{"compound": "Mg₃CdHf₄Co₆", "space_group": "Pm", "method": "r2SCAN", "density of states within about 0.4 eV of the Fermi level [states/eV per atom]": 0.770}
{"compound": "cubic V₄GaS₈", "system": "biaxial ε∥ = +0.75%, (001) plane", "method": "PBEsol", "density of states within about 0.4 eV of the Fermi level [states/eV per atom]": 0.644, "energy relative to the unstrained cell [meV/atom]": 0.829, "mean in-plane stress, positive in tension [GPa]": 1.147}
{"compound": "CuPtAl₁₂", "space_group": "R3̄", "method": "PBEsol", "density of states within about 0.4 eV of the Fermi level [states/eV per atom]": 0.376}
{"compound": "orthorhombic TiPd martensite", "method": "r2SCAN", "density of states within about 0.4 eV of the Fermi level [states/eV per atom]": 1.075}
{"compound": "RhNiPt₂Al₄", "space_group": "Imm2", "system": "under uniaxial strain of -0.8% in the [010] direction", "method": "HSEsol", "density of states within about 0.4 eV of the Fermi level [states/eV per atom]": 0.317}
{"compound": "Mo₄MnGaSe₈", "space_group": "F4̄3m", "system": "biaxial ε∥ = -3%, (111) plane", "method": "BEEF-vdW", "density of states within about 0.4 eV of the Fermi level [states/eV per atom]": 0.413, "spin polarisation near the Fermi level [%]": -73.75, "largest spin moment on one atom [μB]": 2.725}
{"compound": "Ni3O8", "space_group": "R-3", "method": "HLE17", "density of states within about 0.4 eV of the Fermi level [states/eV per atom]": 0.326, "spin polarisation near the Fermi level [%]": 92.26, "largest spin moment on one atom [μB]": 1.281}
{"compound": "SnTi₃Se₆Te₂", "space_group": "P3m1", "system": "at 4.5 gigapascals", "method": "HSE06", "density of states within about 0.4 eV of the Fermi level [states/eV per atom]": 0.273}
{"compound": "La2Y3PdPt", "space_group": "P-1", "system": "+1.5% biaxial strain in the (001) plane", "method": "N12", "density of states within about 0.4 eV of the Fermi level [states/eV per atom]": 1.372}
{"compound": "CsUZrTe₅", "space_group": "Pmma", "system": "[001], [010] shear strain component = +2.25%", "method": "PBEsol", "density of states within about 0.4 eV of the Fermi level [states/eV per atom]": 0.884, "spin polarisation near the Fermi level [%]": 69.18, "largest spin moment on one atom [μB]": 1.783, "energy relative to the unstrained cell [meV/atom]": 0.527, "shear stress [GPa]": 0.229}
{"compound": "ZrV₂SnSe₈", "space_group": "P3̄m1", "system": "spin polarization neglected", "method": "LDA", "density of states within about 0.4 eV of the Fermi level [states/eV per atom]": 0.655}
{"compound": "Nb₂Cu₃Ir", "space_group": "P6₃/mmc", "method": "PBEsol", "density of states within about 0.4 eV of the Fermi level [states/eV per atom]": 0.903}
{"compound": "C8H6N2O2Te4", "space_group": "P-1", "method": "rVV10", "density of states within about 0.4 eV of the Fermi level [states/eV per atom]": 0.105}
{"compound": "Cd₆Se₅Te", "space_group": "C2/m", "system": "at 2 gigapascals", "method": "rev-vdW-DF2", "density of states within about 0.4 eV of the Fermi level [states/eV per atom]": 0.308}
{"compound": "MoW₃NiSi₇", "space_group": "Pmm2", "method": "vdW-DF2", "density of states within about 0.4 eV of the Fermi level [states/eV per atom]": 0.504}
{"compound": "WCrSi₄C₆", "space_group": "P3m1", "system": "biaxial ε∥ = +0.8%, (0001) plane", "method": "MS0", "density of states within about 0.4 eV of the Fermi level [states/eV per atom]": 0.184, "spin polarisation near the Fermi level [%]": 13.48, "largest spin moment on one atom [μB]": 2.129}